DFT results

Calculations on CaAl$_{2}$Si$_{2}$ (P$\bar{3}$m1) with r2SCAN yield a calculated density of 2.38 g cm⁻³ and an electronic density of states at the Fermi level N(E$_{F}$) of 0.09 per eV per atom.

Calculations on L21 YPd$_{2}$Sn with PBE yield a calculated density of 8.88 g cm⁻³, an energy above the lowest-energy combination of other phases of 16 meV per atom, an atomization energy per atom of 4.56 eV per atom and an electronic density of states at the Fermi level N(E$_{F}$) of 0.50 per eV per atom.

Calculations on Y2Mg7S10 (C2/m) with PBE yield a calculated density of 2.93 g cm⁻³ and an atomization energy per atom of 4.21 eV per atom.

Calculations on Hf5Ir3 (P63/mcm) with r2SCAN yield a calculated density of 16.23 g cm⁻³, an energy above the lowest-energy combination of other phases of 19 meV per atom, an atomization energy per atom of 7.50 eV per atom and an electronic density of states at the Fermi level N(E$_{F}$) of 0.87 per eV per atom.

With r2SCAN+rVV10, we obtain for MoSeBr$_{3}$ (C2/m) a calculated density of 5.22 g cm⁻³ and an atomization energy per atom of 3.23 eV per atom.

Calculations on Ti$_{2}$VSi$_{4}$Sb$_{2}$ (Cmcm) with PBE yield a calculated density of 5.68 g cm⁻³, an atomization energy per atom of 4.84 eV per atom and an electronic density of states at the Fermi level N(E$_{F}$) of 0.32 per eV per atom.

With r2SCAN, we obtain for RbSbOF$_{4}$ (Imma) a calculated density of 4.11 g cm⁻³, an energy above the lowest-energy combination of other phases of -20 meV per atom and an atomization energy per atom of 3.96 eV per atom.

With r2SCAN, we obtain for Ca$_{3}$CuSi$_{5}$ (P$\bar{6}$2m) a calculated density of 2.97 g cm⁻³, an energy above the lowest-energy combination of other phases of 12 meV per atom, an atomization energy per atom of 4.23 eV per atom and an electronic density of states at the Fermi level N(E$_{F}$) of 0.24 per eV per atom.

Calculations on K$_{3}$NBr$_{6}$ (C2/m) with r2SCAN yield a calculated density of 2.92 g cm⁻³, an energy above the lowest-energy combination of other phases of 10 meV per atom and an atomization energy per atom of 2.74 eV per atom.

Calculations on Ba$_{2}$UHfO$_{6}$ (Fm$\bar{3}$m) with r2SCAN yield a calculated density of 8.13 g cm⁻³, an energy above the lowest-energy combination of other phases of 26 meV per atom and an atomization energy per atom of 6.80 eV per atom.

With r2SCAN+rVV10, we obtain for Na$_{2}$EuS$_{2}$ (P$\bar{3}$m1) a calculated density of 3.68 g cm⁻³, an energy above the lowest-energy combination of other phases of 53 meV per atom and an atomization energy per atom of 3.87 eV per atom.

With r2SCAN, we obtain for LiAlVO$_{3}$ (C2/m) a calculated density of 4.23 g cm⁻³, an energy above the lowest-energy combination of other phases of 57 meV per atom and an atomization energy per atom of 5.75 eV per atom.

With r2SCAN+rVV10, we obtain for Ba$_{2}$Bi$_{2}$O$_{2}$Te$_{3}$ (C2/m) a calculated density of 6.82 g cm⁻³, an energy above the lowest-energy combination of other phases of -67 meV per atom and an atomization energy per atom of 4.11 eV per atom.

With PBE, we obtain for Zr$_{2}$AsO$_{2}$ (P6$_{3}$/mmc) a calculated density of 6.36 g cm⁻³, an energy above the lowest-energy combination of other phases of 191 meV per atom, an atomization energy per atom of 6.65 eV per atom and an electronic density of states at the Fermi level N(E$_{F}$) of 0.41 per eV per atom.

With r2SCAN, we obtain for KNaEuNbO5 (P4/nmm) a calculated density of 4.85 g cm⁻³, an energy above the lowest-energy combination of other phases of -28 meV per atom and an atomization energy per atom of 5.51 eV per atom.

Calculations on Li$_{2}$CaOsN$_{4}$ (I$\bar{4}$2m) with PBE yield a calculated density of 4.96 g cm⁻³, an energy above the lowest-energy combination of other phases of -26 meV per atom and an atomization energy per atom of 4.75 eV per atom.